First-principles data

When RbAgAl2Cl8 (space group P-3) is calculated with r2SCAN+rVV10, the average Bader volume per Rb atom is 29.2 Å³, the average Bader volume per Ag atom is 19.2 Å³, the average Bader volume per Al atom is 4.5 Å³ and the average Bader volume per Cl atom is 32.2 Å³.